Calculated properties

| formula | symmetry | case | method | result |
|---|---|---|---|---|
| wurtzite gallium(III) nitride | - | Pt on the Ga site, charge -1, spin 1, about C3v symmetry, nucleus: Ga with 4 N at 1.90 to 1.96 Å, 3.42 Å from the atom with the most spin, mean of 3 alike | HSE | quadrupole coupling eQVzz/h of ⁶⁹Ga -12.6 MHz; field-gradient asymmetry η 0.09; net spin on the atom (in its Voronoi cell) 0.002 electrons; net s spin on the atom (in its PAW sphere) -0.002 electrons; net p spin on the atom (in its PAW sphere) -0.002 electrons; net d spin on the atom (in its PAW sphere) 0.003 electrons |
| β-gallia | C2/m | Be-In pair (Be_Ga–In_Ga), charge +1, spin 1, on the Ga site with 4 O at a mean 1.84 Å and the Ga site with 6 O at a mean 2.00 Å, about C1 symmetry, nucleus: Ga with 6 O at 1.91 to 2.16 Å, 2.16 Å from the atom with the most spin | r²SCAN on HSE06 geometries | quadrupole coupling eQVzz/h of ⁶⁹Ga 20.0 MHz; net spin on the atom (in its Voronoi cell) -0.007 electrons |